Relaxed structures from a DFT study of Ni substituting for Si at the coincidence interface of tetragonal MoSi2(110) with Ti-terminated TiN(111)

They can include metastable forms and reference structures, such as a clean host or a free molecule. Learned potentials proposed many of the starting structures, and made any amorphous part.

A periodic cell (Mo24N27NiSi47Ti36), relaxed in r2SCAN with the first 30 atoms held:
135
Lattice="9.0347 0 0 4.4959 7.8367 0 1.122 0.6498 23.1592" pbc="T T T"
N 4.575 0.824 18.735
N 7.619 0.826 18.731
N 10.599 6.022 18.735
N 1.582 0.815 18.808
N 3.077 3.427 18.798
N 6.093 3.426 18.796
N 9.101 3.43 18.808
N 4.576 6.045 18.796
N 7.597 6.046 18.795
Ti 10.593 7.781 19.708
Ti 4.598 2.538 19.904
Ti 7.581 2.529 19.942
Ti 9.111 5.201 19.949
Ti 12.098 5.189 19.904
Ti 7.618 7.779 19.949
Ti 13.574 7.781 19.942
Ti 10.602 2.553 20.034
Ti 6.102 5.18 20.008
Si 3.794 1.314 22.154
Si 8.425 1.292 22.162
Si 6.063 2.586 22.18
Si 10.635 5.101 22.154
Si 12.868 6.437 22.18
Si 8.304 6.455 22.191
Mo 10.596 7.782 22.228
Mo 3.839 3.869 22.322
Mo 8.341 3.868 22.303
Mo 6.079 7.775 22.303
Si 10.629 2.568 22.502
Si 6.068 5.16 22.481
Mo 3.846 1.235 1.339
Mo 10.606 5.164 1.339
Si 8.359 6.471 1.305
Si 10.592 7.765 1.3
Mo 8.346 1.231 1.381
Si 6.102 2.546 1.354
Si 1.607 2.561 1.422
Si 3.818 3.841 1.414
Si 8.35 3.854 1.354
Mo 6.108 5.168 1.38
Si 3.832 6.468 1.355
Si 6.085 7.767 1.354
Si 2.735 0.575 3.626
Si 7.236 0.573 3.632
Si 4.961 1.865 3.629
Si 9.476 1.87 3.639
Mo 2.713 3.186 3.632
Mo 7.229 3.185 3.624
Si 4.986 4.503 3.65
Si 9.494 4.506 3.625
Si 7.215 5.795 3.644
Si 11.723 5.795 3.626
Mo 4.96 7.104 3.625
Mo 9.475 7.102 3.613
Mo 3.846 1.214 5.886
Mo 8.363 1.212 5.872
Si 6.114 2.533 5.905
Si 10.636 2.524 5.897
Si 3.837 3.821 5.904
Si 8.345 3.826 5.905
Mo 6.098 5.13 5.893
Mo 10.613 5.129 5.88
Si 8.355 6.443 5.895
Si 12.883 6.438 5.912
Si 6.084 7.732 5.914
Si 10.585 7.731 5.883
Si 7.255 0.558 8.11
Si 9.463 1.837 8.105
Mo 2.721 3.174 8.139
Mo 4.956 7.07 8.137
Mo 9.467 7.065 8.128
Si 4.97 1.853 8.167
Mo 7.24 3.154 8.157
Si 4.974 4.468 8.223
Si 9.494 4.472 8.188
Si 7.212 5.765 8.232
Si 11.747 5.771 8.185
Si 2.707 0.521 8.257
Si 1.611 2.233 10.159
Si 10.646 7.701 10.189
Mo 3.937 1.202 10.387
Mo 8.319 1.207 10.361
Mo 6.115 5.009 10.418
Mo 10.612 5.152 10.385
Si 6.136 2.456 10.469
Si 8.459 3.74 10.501
Si 3.732 3.775 10.5
Si 8.249 6.502 10.483
Si 13.024 6.501 10.52
Ni 6.089 7.757 10.725
Ti 10.612 2.599 12.625
Ti 4.621 2.607 12.712
Ti 7.587 2.601 12.747
Ti 9.074 5.175 12.701
Ti 12.137 5.174 12.714
Ti 10.592 7.805 12.666
Ti 7.602 7.798 12.756
Ti 13.602 7.806 12.787
Ti 6.085 5.237 12.926
N 3.082 1.712 13.863
N 6.096 1.714 13.87
N 9.112 1.712 13.876
N 4.581 4.32 13.929
N 7.599 4.325 13.925
N 10.607 4.32 13.863
N 9.099 6.92 13.864
N 12.1 6.924 13.87
N 6.087 6.962 13.943
Ti 4.608 0.838 15.046
Ti 10.601 6.054 15.03
Ti 1.58 0.835 15.098
Ti 7.589 0.836 15.057
Ti 3.085 3.442 15.07
Ti 6.087 3.429 15.114
Ti 9.104 3.443 15.08
Ti 4.559 6.068 15.13
Ti 7.611 6.072 15.129
N 4.573 2.572 16.333
N 7.615 2.574 16.335
N 10.611 2.573 16.333
N 9.106 5.165 16.335
N 12.102 5.164 16.334
N 7.579 7.808 16.338
N 10.595 7.789 16.299
N 13.617 7.81 16.341
N 6.091 5.182 16.37
Ti 6.1 1.712 17.539
Ti 9.074 6.906 17.54
Ti 12.123 6.913 17.538
Ti 3.088 1.692 17.576
Ti 9.103 1.689 17.588
Ti 4.591 4.309 17.613
Ti 7.59 4.304 17.628
Ti 10.609 4.308 17.574
Ti 6.08 6.912 17.632

A periodic cell (Mo24N27NiSi47Ti36), relaxed in r2SCAN with the first 30 atoms held:
135
Lattice="9.0347 0 0 4.4959 7.8367 0 1.122 0.6498 23.1592" pbc="T T T"
N 4.575 0.824 18.735
N 7.619 0.826 18.731
N 10.599 6.022 18.735
N 1.582 0.815 18.808
N 3.077 3.427 18.798
N 6.093 3.426 18.796
N 9.101 3.43 18.808
N 4.576 6.045 18.796
N 7.597 6.046 18.795
Ti 10.593 7.781 19.708
Ti 4.598 2.538 19.904
Ti 7.581 2.529 19.942
Ti 9.111 5.201 19.949
Ti 12.098 5.189 19.904
Ti 7.618 7.779 19.949
Ti 13.574 7.781 19.942
Ti 10.602 2.553 20.034
Ti 6.102 5.18 20.008
Si 3.794 1.314 22.154
Si 8.425 1.292 22.162
Si 6.063 2.586 22.18
Si 10.635 5.101 22.154
Si 12.868 6.437 22.18
Si 8.304 6.455 22.191
Mo 10.596 7.782 22.228
Mo 3.839 3.869 22.322
Mo 8.341 3.868 22.303
Mo 6.079 7.775 22.303
Si 10.629 2.568 22.502
Si 6.068 5.16 22.481
Mo 3.848 1.251 1.34
Mo 10.608 5.18 1.341
Si 8.36 6.487 1.308
Si 10.594 7.781 1.302
Mo 8.347 1.247 1.384
Si 1.607 2.577 1.424
Si 6.105 2.563 1.358
Si 3.818 3.857 1.417
Si 8.352 3.87 1.356
Mo 6.11 5.184 1.379
Si 3.834 6.484 1.359
Si 6.085 7.783 1.356
Si 2.736 0.606 3.631
Si 7.241 0.607 3.643
Si 4.965 1.898 3.628
Si 9.478 1.902 3.647
Mo 2.715 3.217 3.633
Mo 7.231 3.216 3.629
Si 9.495 4.536 3.631
Si 7.218 5.825 3.646
Si 11.725 5.826 3.628
Mo 4.96 7.136 3.629
Mo 9.477 7.134 3.613
Si 4.988 4.534 3.654
Mo 3.851 1.256 5.881
Mo 8.369 1.26 5.893
Si 6.119 2.579 5.914
Si 10.633 2.571 5.91
Si 3.846 3.872 5.909
Si 8.348 3.87 5.921
Mo 6.102 5.179 5.894
Mo 10.614 5.179 5.881
Si 8.357 6.485 5.894
Si 12.889 6.488 5.914
Si 6.084 7.779 5.921
Si 10.588 7.777 5.885
Si 7.262 0.619 8.121
Mo 2.76 3.243 8.086
Mo 9.46 7.124 8.121
Si 2.718 0.629 8.208
Si 4.972 1.91 8.171
Si 9.485 1.906 8.189
Mo 7.231 3.226 8.185
Si 9.506 4.509 8.208
Si 7.21 5.821 8.229
Si 11.739 5.826 8.171
Mo 4.97 7.131 8.185
Si 4.968 4.522 8.254
Ni 10.567 2.534 10.185
Si 10.612 7.791 10.184
Mo 3.914 1.207 10.39
Mo 8.263 1.198 10.402
Mo 10.603 5.259 10.391
Si 6.115 2.575 10.48
Si 3.586 3.722 10.549
Si 8.557 3.695 10.519
Mo 6.098 5.176 10.45
Si 8.348 6.48 10.456
Si 12.884 6.487 10.48
Si 6.036 8.049 10.518
Ti 10.606 2.555 12.583
Ti 4.596 2.584 12.721
Ti 9.057 5.169 12.703
Ti 12.135 5.164 12.722
Ti 7.563 7.748 12.703
Ti 10.582 7.774 12.668
Ti 7.582 2.575 12.763
Ti 13.614 7.76 12.762
Ti 6.083 5.17 12.967
N 3.075 1.684 13.852
N 6.088 1.686 13.863
N 9.11 1.689 13.86
N 4.568 4.291 13.941
N 7.602 4.295 13.942
N 10.597 4.293 13.853
N 6.082 6.922 13.941
N 9.082 6.905 13.852
N 12.099 6.906 13.863
Ti 4.597 0.809 15.032
Ti 10.597 6.049 15.033
Ti 1.576 0.82 15.08
Ti 7.59 0.809 15.051
Ti 3.073 3.425 15.066
Ti 6.081 3.397 15.131
Ti 9.103 3.425 15.079
Ti 4.546 6.049 15.131
Ti 7.615 6.056 15.129
N 4.564 2.557 16.331
N 7.617 2.559 16.335
N 10.608 2.556 16.331
N 9.104 5.154 16.331
N 12.096 5.151 16.331
N 7.573 7.796 16.332
N 10.589 7.778 16.297
N 13.617 7.798 16.335
N 6.086 5.171 16.372
Ti 6.099 1.703 17.537
Ti 9.074 6.901 17.538
Ti 12.12 6.908 17.537
Ti 3.089 1.686 17.572
Ti 9.1 1.683 17.585
Ti 4.589 4.303 17.618
Ti 7.589 4.299 17.629
Ti 10.608 4.304 17.572
Ti 6.078 6.909 17.629

A periodic cell (Mo24N27NiSi47Ti36), relaxed in r2SCAN with the first 30 atoms held:
135
Lattice="9.0347 0 0 4.4959 7.8367 0 1.122 0.6498 23.1592" pbc="T T T"
N 4.575 0.824 18.735
N 7.619 0.826 18.731
N 10.599 6.022 18.735
N 1.582 0.815 18.808
N 3.077 3.427 18.798
N 6.093 3.426 18.796
N 9.101 3.43 18.808
N 4.576 6.045 18.796
N 7.597 6.046 18.795
Ti 10.593 7.781 19.708
Ti 4.598 2.538 19.904
Ti 7.581 2.529 19.942
Ti 9.111 5.201 19.949
Ti 12.098 5.189 19.904
Ti 7.618 7.779 19.949
Ti 13.574 7.781 19.942
Ti 10.602 2.553 20.034
Ti 6.102 5.18 20.008
Si 3.794 1.314 22.154
Si 8.425 1.292 22.162
Si 6.063 2.586 22.18
Si 10.635 5.101 22.154
Si 12.868 6.437 22.18
Si 8.304 6.455 22.191
Mo 10.596 7.782 22.228
Mo 3.839 3.869 22.322
Mo 8.341 3.868 22.303
Mo 6.079 7.775 22.303
Si 10.629 2.568 22.502
Si 6.068 5.16 22.481
Mo 3.844 1.262 1.339
Mo 10.603 5.19 1.338
Si 8.356 6.499 1.306
Si 10.589 7.792 1.299
Mo 8.343 1.258 1.382
Si 1.604 2.588 1.421
Si 6.1 2.574 1.355
Si 3.814 3.868 1.414
Si 8.347 3.881 1.352
Mo 6.105 5.195 1.378
Si 3.829 6.494 1.354
Si 6.082 7.794 1.353
Si 2.731 0.629 3.631
Si 7.229 0.627 3.634
Si 4.957 1.919 3.624
Si 9.469 1.924 3.637
Mo 2.707 3.24 3.632
Mo 7.221 3.238 3.625
Si 4.979 4.556 3.649
Si 9.486 4.559 3.626
Si 7.209 5.847 3.641
Si 11.715 5.848 3.622
Mo 4.952 7.157 3.624
Mo 9.469 7.156 3.611
Mo 3.838 1.292 5.886
Mo 8.353 1.29 5.872
Si 6.098 2.608 5.913
Si 10.627 2.607 5.89
Si 3.832 3.901 5.905
Si 8.332 3.903 5.91
Mo 6.087 5.214 5.891
Mo 10.604 5.21 5.878
Si 8.35 6.522 5.89
Si 12.872 6.516 5.904
Si 6.068 7.807 5.902
Si 10.575 7.814 5.885
Si 7.253 0.666 8.105
Si 9.461 1.942 8.107
Mo 2.715 3.275 8.129
Mo 7.228 3.271 8.132
Mo 9.459 7.165 8.135
Si 2.716 0.649 8.166
Si 4.972 4.569 8.238
Si 9.469 4.568 8.182
Si 7.205 5.871 8.213
Si 11.721 5.87 8.181
Mo 4.942 7.184 8.157
Si 4.982 1.982 8.26
Si 10.569 2.64 10.181
Si 10.57 8.083 10.164
Mo 3.763 1.289 10.383
Mo 8.381 1.282 10.359
Mo 10.599 5.213 10.382
Mo 6.07 5.328 10.422
Si 3.893 3.825 10.496
Si 8.233 3.816 10.523
Si 8.403 6.546 10.464
Si 12.8 6.576 10.471
Si 6.042 7.913 10.497
Ni 6.089 2.612 10.727
Ti 10.597 7.776 12.636
Ti 10.615 2.549 12.654
Ti 9.073 5.173 12.703
Ti 12.134 5.169 12.707
Ti 7.562 7.739 12.705
Ti 13.626 7.748 12.748
Ti 4.585 2.546 12.76
Ti 7.612 2.542 12.789
Ti 6.092 5.12 12.934
N 3.071 1.667 13.878
N 6.093 1.672 13.879
N 9.121 1.671 13.886
N 4.565 4.275 13.929
N 7.616 4.276 13.934
N 10.606 4.286 13.863
N 6.084 6.893 13.927
N 9.088 6.901 13.854
N 12.109 6.896 13.86
Ti 4.595 0.792 15.047
Ti 10.604 6.032 15.03
Ti 1.579 0.794 15.088
Ti 7.596 0.789 15.056
Ti 3.08 3.423 15.084
Ti 6.088 3.392 15.132
Ti 9.104 3.421 15.095
Ti 4.555 6.027 15.118
Ti 7.611 6.034 15.118
N 4.568 2.548 16.338
N 7.619 2.549 16.341
N 10.611 2.546 16.336
N 12.099 5.148 16.332
N 9.107 5.15 16.333
N 7.574 7.783 16.337
N 10.592 7.768 16.298
N 13.62 7.784 16.338
N 6.09 5.163 16.369
Ti 6.101 1.701 17.54
Ti 9.075 6.896 17.535
Ti 12.122 6.902 17.534
Ti 3.087 1.684 17.58
Ti 9.103 1.681 17.59
Ti 4.591 4.301 17.618
Ti 7.589 4.296 17.632
Ti 10.609 4.299 17.574
Ti 6.08 6.903 17.628

A periodic cell (Mo24N27NiSi47Ti36), relaxed in r2SCAN with the first 30 atoms held:
135
Lattice="9.0347 0 0 4.4959 7.8367 0 1.122 0.6498 23.1592" pbc="T T T"
N 4.575 0.824 18.735
N 7.619 0.826 18.731
N 10.599 6.022 18.735
N 1.582 0.815 18.808
N 3.077 3.427 18.798
N 6.093 3.426 18.796
N 9.101 3.43 18.808
N 4.576 6.045 18.796
N 7.597 6.046 18.795
Ti 10.593 7.781 19.708
Ti 4.598 2.538 19.904
Ti 7.581 2.529 19.942
Ti 9.111 5.201 19.949
Ti 12.098 5.189 19.904
Ti 7.618 7.779 19.949
Ti 13.574 7.781 19.942
Ti 10.602 2.553 20.034
Ti 6.102 5.18 20.008
Si 3.794 1.314 22.154
Si 8.425 1.292 22.162
Si 6.063 2.586 22.18
Si 10.635 5.101 22.154
Si 12.868 6.437 22.18
Si 8.304 6.455 22.191
Mo 10.596 7.782 22.228
Mo 3.839 3.869 22.322
Mo 8.341 3.868 22.303
Mo 6.079 7.775 22.303
Si 10.629 2.568 22.502
Si 6.068 5.16 22.481
Mo 3.854 1.255 1.337
Mo 10.614 5.183 1.337
Si 8.366 6.491 1.305
Si 10.6 7.784 1.298
Mo 8.353 1.251 1.381
Si 1.614 2.581 1.42
Si 6.111 2.566 1.354
Si 3.825 3.86 1.413
Si 8.358 3.873 1.351
Mo 6.116 5.188 1.377
Si 3.84 6.487 1.354
Si 6.092 7.786 1.351
Si 2.75 0.613 3.624
Si 7.252 0.613 3.634
Si 4.978 1.905 3.621
Si 9.489 1.908 3.636
Mo 2.728 3.225 3.629
Mo 7.243 3.223 3.624
Si 5.001 4.542 3.646
Si 9.508 4.544 3.624
Si 7.228 5.831 3.644
Si 11.737 5.834 3.621
Mo 4.973 7.143 3.624
Mo 9.49 7.142 3.607
Mo 3.871 1.267 5.876
Mo 8.383 1.267 5.875
Si 6.132 2.591 5.912
Si 10.651 2.581 5.889
Si 3.868 3.885 5.893
Si 8.361 3.879 5.903
Mo 6.121 5.19 5.892
Mo 10.633 5.19 5.876
Si 8.38 6.498 5.882
Si 12.907 6.494 5.912
Si 6.099 7.785 5.903
Si 10.61 7.79 5.875
Si 7.288 0.633 8.113
Si 9.506 1.917 8.133
Mo 2.743 3.233 8.076
Mo 9.495 7.144 8.123
Si 2.752 0.62 8.165
Si 4.993 1.939 8.181
Mo 7.263 3.23 8.17
Si 9.516 4.542 8.165
Si 7.241 5.838 8.198
Si 11.775 5.829 8.181
Mo 4.989 7.156 8.17
Si 4.971 4.524 8.328
Si 10.769 2.649 10.188
Si 10.669 7.824 10.184
Mo 3.894 1.247 10.373
Mo 8.371 1.26 10.373
Mo 10.627 5.22 10.373
Mo 6.229 5.253 10.422
Si 6.046 2.667 10.495
Si 8.454 3.791 10.505
Si 12.93 6.381 10.495
Si 8.434 6.53 10.457
Si 6.068 7.909 10.505
Ni 3.799 3.846 10.69
Ti 10.582 2.541 12.648
Ti 9.045 5.17 12.701
Ti 7.558 7.737 12.701
Ti 10.557 7.759 12.657
Ti 4.577 2.546 12.768
Ti 7.591 2.571 12.755
Ti 12.094 5.167 12.768
Ti 13.615 7.769 12.755
Ti 6.043 5.146 12.935
N 3.063 1.674 13.869
N 6.086 1.676 13.865
N 9.093 1.679 13.882
N 4.544 4.277 13.937
N 7.583 4.29 13.93
N 10.584 4.288 13.869
N 6.068 6.907 13.93
N 9.068 6.897 13.868
N 12.09 6.909 13.865
Ti 4.584 0.797 15.045
Ti 7.586 0.806 15.043
Ti 10.58 6.043 15.046
Ti 1.57 0.811 15.088
Ti 3.069 3.423 15.09
Ti 6.068 3.402 15.133
Ti 9.092 3.424 15.088
Ti 4.543 6.035 15.133
Ti 7.594 6.044 15.113
N 4.562 2.55 16.338
N 7.609 2.555 16.338
N 10.597 2.55 16.337
N 9.093 5.153 16.334
N 12.09 5.152 16.338
N 7.567 7.787 16.334
N 10.585 7.776 16.301
N 13.611 7.793 16.338
N 6.082 5.168 16.373
Ti 6.096 1.703 17.539
Ti 9.07 6.898 17.54
Ti 12.118 6.905 17.538
Ti 3.084 1.686 17.578
Ti 9.098 1.682 17.588
Ti 4.587 4.302 17.619
Ti 7.585 4.298 17.628
Ti 10.605 4.3 17.578
Ti 6.076 6.905 17.628

A periodic cell (Mo24N27NiSi47Ti36), relaxed in r2SCAN with the first 30 atoms held:
135
Lattice="9.0347 0 0 4.4959 7.8367 0 1.122 0.6498 23.1592" pbc="T T T"
N 4.575 0.824 18.735
N 7.619 0.826 18.731
N 10.599 6.022 18.735
N 1.582 0.815 18.808
N 3.077 3.427 18.798
N 6.093 3.426 18.796
N 9.101 3.43 18.808
N 4.576 6.045 18.796
N 7.597 6.046 18.795
Ti 10.593 7.781 19.708
Ti 4.598 2.538 19.904
Ti 7.581 2.529 19.942
Ti 9.111 5.201 19.949
Ti 12.098 5.189 19.904
Ti 7.618 7.779 19.949
Ti 13.574 7.781 19.942
Ti 10.602 2.553 20.034
Ti 6.102 5.18 20.008
Si 3.794 1.314 22.154
Si 8.425 1.292 22.162
Si 6.063 2.586 22.18
Si 10.635 5.101 22.154
Si 12.868 6.437 22.18
Si 8.304 6.455 22.191
Mo 10.596 7.782 22.228
Mo 3.839 3.869 22.322
Mo 8.341 3.868 22.303
Mo 6.079 7.775 22.303
Si 10.629 2.568 22.502
Si 6.068 5.16 22.481
Mo 3.841 1.247 1.341
Mo 10.601 5.175 1.341
Si 8.354 6.484 1.307
Si 10.588 7.777 1.302
Mo 8.341 1.244 1.383
Si 1.601 2.573 1.424
Si 6.098 2.559 1.356
Si 3.812 3.853 1.416
Si 8.345 3.866 1.357
Mo 6.103 5.18 1.38
Si 3.827 6.48 1.356
Si 6.079 7.779 1.357
Si 2.726 0.598 3.629
Si 7.226 0.598 3.64
Si 4.954 1.89 3.628
Si 9.462 1.893 3.648
Mo 2.703 3.211 3.634
Mo 7.219 3.208 3.629
Si 9.483 4.531 3.629
Si 7.205 5.818 3.647
Si 11.712 5.82 3.628
Mo 4.948 7.129 3.629
Mo 9.465 7.127 3.613
Si 4.975 4.527 3.653
Mo 8.345 1.246 5.895
Mo 3.831 1.253 5.882
Si 6.096 2.566 5.921
Si 10.621 2.564 5.895
Si 3.827 3.862 5.904
Si 8.323 3.857 5.911
Mo 6.08 5.166 5.896
Mo 10.601 5.163 5.882
Si 8.339 6.475 5.898
Si 12.866 6.475 5.922
Si 6.061 7.764 5.91
Si 10.575 7.77 5.896
Si 9.451 1.886 8.118
Mo 2.715 3.217 8.125
Mo 9.418 7.1 8.083
Si 2.71 0.596 8.172
Si 7.228 0.599 8.191
Si 4.96 1.876 8.201
Mo 7.208 3.215 8.189
Si 4.964 4.52 8.241
Si 9.473 4.518 8.172
Si 7.207 5.819 8.246
Si 11.703 5.833 8.201
Mo 4.948 7.116 8.189
Si 10.597 2.55 10.179
Ni 10.634 7.803 10.198
Mo 3.79 1.28 10.391
Mo 8.423 1.29 10.396
Mo 10.604 5.113 10.392
Si 6.137 2.353 10.482
Si 3.791 3.841 10.492
Si 8.366 3.828 10.502
Mo 6.084 5.17 10.456
Si 8.527 6.584 10.498
Si 12.704 6.616 10.482
Si 6.056 7.816 10.502
Ti 10.612 7.792 12.566
Ti 4.609 2.595 12.714
Ti 10.627 2.567 12.652
Ti 9.072 5.174 12.713
Ti 12.152 5.17 12.715
Ti 7.575 7.758 12.713
Ti 7.605 2.59 12.768
Ti 13.638 7.772 12.768
Ti 6.095 5.176 12.97
N 6.101 1.688 13.842
N 9.106 6.919 13.836
N 12.107 6.917 13.842
N 3.093 1.691 13.864
N 9.119 1.694 13.88
N 4.581 4.299 13.944
N 7.613 4.303 13.947
N 10.614 4.306 13.864
N 6.093 6.927 13.947
Ti 4.608 0.822 15.026
Ti 7.597 0.813 15.041
Ti 10.613 6.052 15.026
Ti 1.588 0.819 15.089
Ti 3.09 3.435 15.076
Ti 6.093 3.406 15.13
Ti 9.108 3.435 15.089
Ti 4.559 6.054 15.13
Ti 7.615 6.056 15.132
N 4.572 2.557 16.33
N 7.622 2.559 16.335
N 10.615 2.561 16.335
N 9.112 5.16 16.332
N 12.101 5.158 16.33
N 7.583 7.801 16.332
N 10.597 7.783 16.29
N 13.62 7.802 16.335
N 6.094 5.175 16.374
Ti 6.102 1.704 17.536
Ti 9.078 6.903 17.534
Ti 12.122 6.91 17.536
Ti 3.091 1.688 17.573
Ti 9.102 1.684 17.585
Ti 4.593 4.306 17.615
Ti 7.591 4.301 17.633
Ti 10.611 4.306 17.573
Ti 6.081 6.909 17.633

A periodic cell (Mo24N27NiSi47Ti36, net moment 0.3 μB), relaxed in r2SCAN with the first 30 atoms held:
135
Lattice="9.0347 0 0 4.4959 7.8367 0 1.122 0.6498 23.1592" pbc="T T T"
N 4.575 0.824 18.735
N 7.619 0.826 18.731
N 10.599 6.022 18.735
N 1.582 0.815 18.808
N 3.077 3.427 18.798
N 6.093 3.426 18.796
N 9.101 3.43 18.808
N 4.576 6.045 18.796
N 7.597 6.046 18.795
Ti 10.593 7.781 19.708
Ti 4.598 2.538 19.904
Ti 7.581 2.529 19.942
Ti 9.111 5.201 19.949
Ti 12.098 5.189 19.904
Ti 7.618 7.779 19.949
Ti 13.574 7.781 19.942
Ti 10.602 2.553 20.034
Ti 6.102 5.18 20.008
Si 3.794 1.314 22.154
Si 8.425 1.292 22.162
Si 6.063 2.586 22.18
Si 10.635 5.101 22.154
Si 12.868 6.437 22.18
Si 8.304 6.455 22.191
Mo 10.596 7.782 22.228
Mo 3.839 3.869 22.322
Mo 8.341 3.868 22.303
Mo 6.079 7.775 22.303
Si 10.629 2.568 22.502
Si 6.068 5.16 22.481
Mo 3.837 1.245 1.337
Mo 10.597 5.174 1.337
Si 8.35 6.482 1.303
Si 10.583 7.775 1.298
Mo 8.337 1.242 1.379
Si 1.598 2.571 1.421
Si 6.094 2.557 1.352
Si 3.809 3.851 1.412
Si 8.341 3.864 1.352
Mo 6.099 5.178 1.379
Si 3.823 6.478 1.352
Si 6.075 7.777 1.352
Si 2.717 0.594 3.623
Si 7.218 0.594 3.629
Si 4.944 1.885 3.62
Si 9.457 1.89 3.637
Mo 2.695 3.206 3.628
Mo 7.211 3.204 3.623
Si 9.474 4.526 3.622
Si 7.196 5.813 3.639
Si 11.703 5.815 3.621
Mo 4.94 7.124 3.623
Mo 9.456 7.122 3.609
Si 4.969 4.524 3.651
Mo 3.818 1.246 5.876
Mo 8.338 1.242 5.874
Si 6.087 2.562 5.902
Si 10.607 2.556 5.885
Si 3.811 3.853 5.893
Si 8.313 3.856 5.909
Mo 6.068 5.16 5.893
Mo 10.588 5.156 5.876
Si 8.324 6.466 5.884
Si 12.859 6.47 5.902
Si 6.055 7.756 5.909
Si 10.562 7.763 5.878
Si 7.216 0.592 8.127
Si 9.433 1.876 8.107
Mo 2.692 3.204 8.125
Mo 9.443 7.115 8.079
Si 2.699 0.57 8.181
Si 4.938 1.891 8.163
Mo 7.199 3.194 8.166
Si 4.946 4.51 8.205
Si 9.445 4.522 8.181
Si 11.704 5.807 8.163
Mo 4.926 7.12 8.166
Si 7.213 5.823 8.316
Si 10.549 2.523 10.174
Si 10.469 7.71 10.19
Mo 8.325 1.234 10.368
Mo 3.81 1.257 10.372
Mo 5.968 5.102 10.427
Mo 10.593 5.144 10.372
Si 6.107 2.486 10.476
Si 3.732 3.808 10.49
Si 8.331 3.921 10.509
Si 12.802 6.525 10.476
Si 6.119 7.74 10.508
Ni 8.361 6.488 10.68
Ti 10.634 2.571 12.645
Ti 4.616 2.594 12.71
Ti 12.154 5.177 12.71
Ti 10.597 7.783 12.66
Ti 7.599 2.58 12.755
Ti 9.11 5.175 12.76
Ti 7.595 7.791 12.76
Ti 13.626 7.772 12.754
Ti 6.123 5.191 12.938
N 3.095 1.707 13.876
N 6.104 1.699 13.867
N 9.124 1.697 13.875
N 4.597 4.308 13.926
N 7.625 4.301 13.934
N 10.629 4.299 13.876
N 6.098 6.938 13.934
N 9.101 6.916 13.874
N 12.119 6.913 13.867
Ti 4.617 0.826 15.048
Ti 7.608 0.819 15.049
Ti 10.621 6.057 15.049
Ti 1.586 0.823 15.093
Ti 3.1 3.441 15.075
Ti 6.104 3.416 15.121
Ti 9.111 3.431 15.093
Ti 4.573 6.059 15.121
Ti 7.62 6.059 15.136
N 4.579 2.566 16.335
N 7.625 2.562 16.336
N 10.62 2.563 16.336
N 9.115 5.16 16.339
N 12.112 5.159 16.335
N 7.584 7.802 16.339
N 10.604 7.787 16.302
N 13.624 7.803 16.336
N 6.097 5.177 16.372
Ti 6.104 1.706 17.535
Ti 9.078 6.903 17.545
Ti 12.124 6.91 17.534
Ti 3.091 1.69 17.578
Ti 9.105 1.686 17.589
Ti 4.595 4.307 17.615
Ti 7.592 4.301 17.633
Ti 10.612 4.304 17.578
Ti 6.082 6.91 17.633
